{"compound": "the reaction C2H5* + O* → C2H4* + OH* on Ru(10-15)", "method": "r2SCAN+rVV10//rev-vdW-DF2", "remark": "not checked against measurements", "energy of reaction with all species adsorbed separately [eV]": -0.14}